Simulation summary

Within DFT-r2SCAN, the Ti_Ru-O_i pair in ruthenium in P63/mmc (96-site cell, 1.86 Å separation, no common host neighbours, O with 3 Ru neighbours) is found to have a shortest O-Ru distance of 1.88 Å.